Calculated properties

Ba2Al4AsP3 (space group P21), -1.5% uniaxial strain along [100], other dimensions held
functional: PET-OMat-S (machine-learned potential)
strain energy Es: 1.659 meV/atom
σ_uniaxial (tensile > 0): -1.387 GPa

CdZnSe2 (space group R3m)
functional: GGA-PBEsol
remark: without LO-TO splitting
highest Γ-point phonon frequency: 210 cm-1

HfZrWN3 (space group P3m1, no. 156)
functional: AM05
DOS near EF (about ±0.2 eV): 0.406 states/eV per atom

delafossite CuYO2 (space group R-3m, no. 166)
functional: GGA-PBE
remark: doubtful
reciprocal of the direction-averaged inverse hole effective mass: 1.671 m_e

ordered WS1.25Se0.75 (space group Pm, no. 6)
functional: PBE+D3(BJ)
lattice parameter along the a axis: 5.536 angstrom
b: 3.201 angstrom
c-axis lattice parameter: 12.43 angstrom
calculated density: 8.541 g/cm³
mean distance to the closest neighbouring atom: 2.437 angstrom
β (conventional cell): 90.48 deg

Mg2ZnO3 (space group P-3m1), +2.4% biaxial strain in the (0001) plane
functional: DFT-LDA
static dielectric constant: 15.0

C (space group Fd-3m)
functional: r²SCAN
Voigt–Reuss–Hill shear modulus: 548.6 GPa
modulus of elasticity (Hill average): 1174 GPa
C11: 1115 GPa
C12: 126.1 GPa
C44: 588.0 GPa
experiment: shear modulus 511.1 GPa (diamond, single crystal, unrelaxed, resolved on {111}<110> slip system, from measured elastic constants), Young's modulus 1140 GPa (diamond, indenter), C11 1076 GPa (diamond, single crystal, 293 K, ultrasonic), C12 125 GPa (diamond, 300 K), C44 576 GPa (cubic, single crystal)

Na2InSn (space group F-43m)
functional: SevenNet-l3i5 (machine-learned potential)
enthalpy of formation: -0.18 eV atom⁻¹

ordered Ge2.5Si0.5N4 (space group I-4, no. 82), +4.5% shear deformation between [100] and [001]
functional: GGA-PBE
mean distance to the closest neighbouring atom: 1.816 angstrom
shortest Ge–neighbor distance in the first coordination shell: 1.836 angstrom
distance from Ge to its farthest first-shell neighbor: 1.898 angstrom

WSSe, sheet, +1% uniaxial strain in its plane, at right angles to a shortest lattice vector
functional: GGA-PBEsol
transverse in-plane strain ε_trans: -0.178 %

Ga2AlSb3 (space group P63mc)
functional: GGA-PBE
enthalpy of formation: -0.15 eV atom⁻¹

ordered Hf0.5Zr0.5Cl2F2 (space group P2, no. 3)
functional: SevenNet-l3i5+D3(BJ) (machine-learned potential)
atomic volume: 22.3 Å3/atom

Ir2NbMoO8 (space group Pm, no. 6)
functional: GGA-PBE
remark: doubtful
total magnetic moment per atom: 0.11 μB/atom

EuFe6Co6C6 (space group R-3m, no. 166)
functional: PBE+U
largest atomic spin magnetic moment: 6.680 μ_B

rock-salt LaAs, +4.5% equibiaxial strain in (001), other strain components zero
functional: GGA-PBE
strain energy Es: 54.11 meV/atom
mean in-plane stress (negative in compression): 5.805 GPa

ordered Ge0.2Si0.8C (space group Cm, no. 8), biaxial ε∥ = +1.5%, (100) plane
functional: GFN1-xTB (tight binding)
DOS near EF (about ±0.2 eV): 0.061 states/eV per atom
strain energy Es: 3.496 meV/atom
mean in-plane stress (negative in compression): 3.031 GPa